We ran DD-RSH-CAM on Cl at an interstitial site (Cl_i) in hexagonal La2O3 (remark: the guest may have taken a host atom's site; this charge state isn't settled) and found that its distance between Cl and its nearest neighbor La in the +3 charge state is 2.88 Å and its distance between Cl and its nearest neighbor La in the +1 charge state is 2.90 Å.